DFT results

crystal  symmetry  case  measured  functional  remark  result
Cu2ZnSnS4  I-4  Hg on the Zn site, 1/4 substitution  -  DFT-PBEsol  -  calculated gap between filled and empty levels 0.030 eV; calculated widest gap near the Fermi level 0.254 eV
HfZrTiN3  P3m1  (11-20) surface, 6.3 Å film  -  DFT-PBEsol  -  work function 3.19 eV
AlAs  I-4m2  neutral Al vacancy defect, biaxially strained by +1.5% in the (001) plane, supercell of 32 atoms, arsenic-rich  -  DFT (LDA)  doubtful: it includes the strain energy of another functional's geometry  formation energy 3.63 eV
InAs  I-4m2  Cd on the In site, 6.25% Cd-doped, under -3% (001) epitaxial strain  -  DFT-PBEsol  -  lattice constant a 4.175 Å; lattice constant c 6.279 Å; mean distance from the doped site to its 4 nearest neighbours 2.590 Å; change in volume per atom -0.146 %
Mo2SSe2Te  P2_1/m  neutral S vacancy defect, 24-atom supercell, elemental reference states  -  PBE+D3(BJ)  -  formation energy 3.44 eV
Zn3SSe2  P3m1  neutral interstitial S, 24 atoms per supercell  -  DFT-PBE  -  largest shift of a host atom 1.018 Å
TiRhCl6  C2  two-dimensional (2D) nanosheet, 2L  -  DFT (LDA)  -  ionization energy 5.50 eV
CoAl  R-3m  -  -  rev-vdW-DF2  -  density of states within about 0.2 eV of the Fermi level 0.909 states/eV per atom; mean Fermi velocity 3.499 10⁵ m/s; spin polarisation near the Fermi level -19.79 %; largest spin moment on one atom 0.589 μB
Pb3S2Se  Immm  -  -  HSEsol  -  calculated band gap 0.62 eV
3R-MoS2  -  two-dimensional (2D) nanosheet, 1L  MoS2 (P63/mmc): electron affinity 4 eV  DFT-PBEsol  -  electron affinity 4.24 eV
GeTiO4  Cmmm  neutral Li interstitial, 24-atom supercell, elemental reference states  -  DFT-PBEsol  -  formation energy -1.17 eV
TiCoCu2 (110)  Pmmm  film thickness 4.3 Å  -  DFT-PBE  -  surface energy 1.64 J/m²
Sn4S3Se2Te3  Pm  Cl substituting for Se (site 1 of 2), 1 in 4  -  PET-OMat-S (machine-learned potential)  doubtful: it includes the strain energy of another functional's geometry  substitution energy -0.98 eV
IrO2  -  (100) slab, ~11 Å thick, outermost O replaced by S  -  DFT-PBE  -  mean distance to the nearest neighbour 2.007 Å; height between the outermost atoms 11.93 Å; distance from a replaced site to the nearest atom of the rest of the film 2.177 Å
sudburyite (PdSb)  P63/mmc  Zn substituting for Pd, 1 in 16  -  PET-MAD-S 1.6 (machine-learned potential)  -  substitution energy 0.85 eV
Na4Pd3AuPb4  C222  -  -  DFT-PBEsol  -  density 8.890 g/cm³; mean distance to the nearest neighbour 2.879 Å; lattice constant a 9.221 Å; lattice constant b 10.33 Å; lattice constant c 5.637 Å; mean distance from Au to its 10 nearest neighbours 2.945 Å
WC-type NbN (11-20)  -  film thickness 7.3 Å  -  DFT-PBE  -  density of states within about 0.2 eV of the Fermi level 0.547 states/eV per atom
B1 ZnO  -  -  ZnO (zincite, P63mc): formation enthalpy -348.3 kJ/mol (298 K)  DFT-PBEsol  -  formation energy -1.36 eV per atom
Cd3Zn2S3Se2  R3m  -  -  PBE+U  -  electron effective mass 0.12 electron masses
hexagonal WC  P-6m2  Cl on the C site, 1/18 substitution  -  DFT (r2SCAN)  -  density of states within about 0.4 eV of the Fermi level 0.129 states/eV per atom
TaNb2V3N6  P-6  -  -  PET-OMat-S (machine-learned potential)  -  bulk modulus 297 GPa
alpha-quartz SiO2 (0001)  -  film thickness 9.1 Å  bulk SiO2 (quartz, P3121): band gap 9.0 eV (approximate)  DFT (LDA)  -  calculated band gap 3.89 eV
MgZnO2 (10-10)  R-3m  film thickness 5.3 Å  -  HSE06@PBE  -  electron affinity 3.58 eV
Cu2AlGaS4  I-4  neutral Cu vacancy defect (site 2 of 2), 32 atoms per supercell  -  hybrid DFT (HSE06)  doubtful: the moment doesn't fit the electron count, so bands are partly filled on this k-mesh  calculated widest gap near the Fermi level 2.790 eV; calculated gap between filled and empty levels 0.000 eV; net spin moment of the cell 0.705 μB; largest spin moment on one atom 0.090 μB